First-principles data

rev-vdW-DF2 predicts that SiBrI$_3$ on (110)-oriented tetragonal MoSi$_2$ with a mixed Mo/Si terminating layer has a ΔZPE of adsorption of 0 eV, a sum of net atomic Bader charges over the adsorbate of -0.62 e, a work-function difference between the surface with and without the adsorbate, one adsorbate per 1.25 nm² of 0.57 eV and a highest harmonic wavenumber of the adsorbate of 359 cm^-1.
rev-vdW-DF2 gives CH2CCH2 adsorbed on Al-terminated NiAl(100) a ΔZPE of adsorption of 0.05 eV, a sum of net atomic Bader charges over the adsorbate of -1.58 e, a work-function difference between the surface with and without the adsorbate, one adsorbate per 1.0 nm² of -0.17 eV and a highest harmonic wavenumber of the adsorbate of 3002 cm^-1.